Computed values

Compound; Symmetry; Case; Functional; Remark; Result
(11-20)-oriented SrMgAgZn surface; R3m, no. 160; 4.7 Å film; r²SCAN; -; surface energy σ 0.71 J/m²
Ag7Al3; P-1, no. 2; -; HSE06; doubtful; N(E) within ~0.2 eV of EF 0.204 states/eV per atom
RuPdGaAl; F-43m, no. 216; Si(Ga) center, 1 in 8; HSE06; -; N(E) within ~0.4 eV of EF 0.321 states/eV per atom
Mg3CuAl3Ge2; P31m; neutral Ge-on-Mg antisite, 27-atom cell; PBEsol; -; N(E) within ~0.4 eV of EF 0.275 states/eV per atom
Pb3Sn2S3TeSe; Cm, no. 8; -; PBEsol; -; enthalpy of formation -0.46 eV/atom
Hg4SSe2Te; I-42m, no. 121; -; vdW-DF3-opt1; -; calculated E_LUMO − E_HOMO 0.000 eV
Zn3V2O8; Cmce; -; rev-vdW-DF2; doubtful: it includes the strain energy of another functional's geometry; enthalpy of formation -2.09 eV/atom
CuAl2AsSe2; F222, no. 22; -; r²SCAN; -; "directional harmonic mean hole mass ⟨1/mh*⟩⁻¹ 0.449 m0; polycrystalline shear modulus in the Voigt-Reuss-Hill approximation 34.78 GPa; Young's modulus (Voigt–Reuss–Hill average) 90.07 GPa; Poisson's ratio (Voigt–Reuss–Hill average) 0.295; speed of sound (longitudinal, polycrystalline) 5.211 km/s; vt (polycrystal) 2.810 km/s"
Ca2Rh3As; R-3m; neutral B interstitial, 24-atom cell; optB88-vdW; -; N(E) within ~0.4 eV of EF 0.502 states/eV per atom
Ti2VSe6; C2/m, no. 12; -; vdW-DF2; -; magnetic moment per atom 0.14 μB/atom
Zr2Ta2AlC3; P3m1, no. 156; neutral Ta(Zr) center (site 2 of 4), 48-atom cell; HSE06; -; N(E) within ~0.4 eV of EF 0.249 states/eV per atom
Y3RhNi; P21/m; (010) surface, 5.9 Å film; r²SCAN; -; "avg. NN distance rNN 2.609 Å; height difference between the highest and lowest nuclei in the film 5.673 Å; closest atom–atom distance 2.360 Å"
(100)-oriented InMnF3 surface; C2/m, no. 12; 10.8 Å film; r²SCAN; not the ground state; electron affinity χ 2.56 eV
Sr2Ca3LaTe6; C2/m, no. 12; -; r²SCAN; -; "cell length a 20.03 Å; b-axis lattice constant 4.582 Å; lattice parameter c 9.209 Å"
(010)-oriented RhSn4 surface; Ccce, no. 68; 11.5 Å film; LDA; -; N(E) within ~0.2 eV of EF 0.468 states/eV per atom
(11-20)-oriented K2AgAuTe2 surface; P-6m2, no. 187; 9.4 Å film; HSE06; -; calculated smallest direct gap 2.601 eV
W2V2S5Se3; P3m1, no. 156; -; MS-PBEl; -; "N(E) within ~0.4 eV of EF 0.162 states/eV per atom; spin polarization ratio near the Fermi energy -42.41 %; largest on-site spin moment 1.003 μB"
Fe2Hf3Si4; C2/m, no. 12; neutral Vac(Fe) center, 36-atom cell; HSE06; -; N(E) within ~0.4 eV of EF 0.320 states/eV per atom
VSi2; P3_212, no. 153; Bi(V) center, 1 in 9; r²SCAN; -; energy of substitution 7.66 eV
(100)-oriented MoMn2B4 surface; Immm, no. 71; 6.0 Å film; HSE06; doubtful; work function Φ 4.90 eV
stannite Cu2CdSiTe4; -; -; HSE06; -; calculated smallest direct gap 1.325 eV
ZrTe; P4/nmm, no. 129; two-dimensional crystal, 2 layers; rVV10; -; cleaving energy 0.62 J/m²
Ti3VCN3; R3m, no. 160; -; PET-OMAD-S (machine-learned potential); -; lowest zone-center optical phonon frequency (negative if imaginary) 146.2 cm⁻¹
(001)-oriented InGa2AlS6 surface; C2/c, no. 15; 12.4 Å film; r²SCAN+SOC; -; calculated smallest direct gap 1.956 eV
Rb3NiO2; P42/mnm; (100) surface, 6.2 Å film; HSE06; doubtful; calculated band gap 0.71 eV
η-AuSn4; Ccce; (001) surface, 6.5 Å film; PET-MAD-S 1.6 (machine-learned potential); -; surface energy σ 0.41 J/m²
Ga5NPAs3; Cm, no. 8; -; PBEsol; -; mean atomic volume 19.4 Å^3/atom
Li2SiO3; Cmc2_1, no. 36; neutral Vac(Si) center, 36-atom cell, from the pure elements; MACE-MPA-0 (machine-learned potential); -; formation enthalpy 10.89 eV
ScNbAs; P4/nmm; Hf substituting for Sc, 1 in 8; r²SCAN+rVV10; -; N(E) within ~0.4 eV of EF 0.510 states/eV per atom
(11-20)-oriented TlTaF6 surface; R-3m, no. 166; 7.8 Å film; MS1; -; electron affinity χ 3.46 eV
RaSrCdSb2; Cmc2_1, no. 36; -; r²SCAN+D4; -; "calculated widest DOS gap near the Fermi level EF 0.795 eV; calculated E_LUMO − E_HOMO 0.795 eV"
SrCaZrPbO6; R3; -; PBEsol; -; "elastic constant C44 62.83 GPa; Γ-point frequency of the computational cell's topmost phonon branch 691.4 cm⁻¹; enthalpy of mixing ΔH_mix from the R3 end members Ca2ZrPbO6 and Sr2ZrPbO6 8.978 meV per atom; Poisson's ratio (Voigt–Reuss–Hill average) 0.299; speed of sound (longitudinal, polycrystalline) 5.883 km/s; vt (polycrystal) 3.152 km/s"